formula	space group	system	functional	remark	result
cubic perovskite CaHfO3	Pm-3m	at 8 GPa	GW (G0W0 from LDA)	-	calculated E_g^dir 5.920 eV
CuBiNCl	R3m	-	WC	doubtful: the gap is so narrow that the bands may be inverted	hole conductivity effective mass (directional harmonic mean) 0.811 m0
LaTaP2Cl2	R-3m	-	DFT-PBE	-	lattice parameter along the a axis 4.731 Å; c-axis lattice parameter 21.59 Å; density 5.389 g/cm^3; mean NN distance 2.608 Å
Th2BiN2	I4/mmm	under 2 GPa pressure	PET-OMat-S (machine-learned potential)	-	softest optical mode frequency at q = 0 (negative if unstable) 54.66 1/cm
Ge2O3H2	R-3	+0.75% shear strain between [11-20] and [1-100]	DFT (LDA)	-	calculated band gap E_g 4.3 eV
Ba2FeNbO6	P4/mmm	shear strain of +1.2% between the [100] and [001] directions	DFT-PBE	-	magnetic moment per atom 0.4 μ_B/atom
ordered GaTe0.5Se0.5	Cm	-	PET-OMat-S+D3(BJ) (machine-learned potential)	-	arithmetic mean of the Voigt and Reuss shear moduli 16.93 GPa; E_VRH 42.00 GPa
PtNiGeSi	Pmn2_1	-	DFT-r2SCAN	-	density of states within about 0.2 eV of the Fermi energy 0.262 states/eV per atom
BaMn2Bi2	I4/mmm	constrained to the BaMn2Sb2 lattice	DFT-PBEsol	-	magnetic moment per atom 1.4 μ_B/atom
Au3Ag2In2Sn2	Imm2	-0.75% (100) biaxial strain	SevenNet-0 (machine-learned potential)	-	V/N 24 Å³/atom
Ru2Ni2SiGe	P3m1	-	PET-OMat-S (machine-learned potential)	without LO-TO splitting	ω_max(Γ) 276 1/cm
Ti3Mo5CN7	Cm	(010)-plane biaxial strain: +3.6%, cell clamped out of plane	DFT-PBE	-	density of states within about 0.4 eV of the Fermi energy 0.422 states/eV per atom; E(ε) − E(0) 58.69 meV atom⁻¹; ⟨σ_∥⟩ (tension positive) 24.22 GPa
Ag2SnCl6	Fm-3m	-	HSE06@PBE	-	calculated E_g^dir 2.960 eV
VSiC2	P63mc	-	DFT-PBEsol	-	density of states within about 0.2 eV of the Fermi energy 0.557 states/eV per atom
CSi9	I-4m2	-	MACE-MPA-0 (machine-learned potential)	-	V/N 18 Å³/atom
Pb2LaTaO6	C2/m	on the lattice of Ba2LaTaO6	DFT-PBE	-	electron band mass 0.37 m0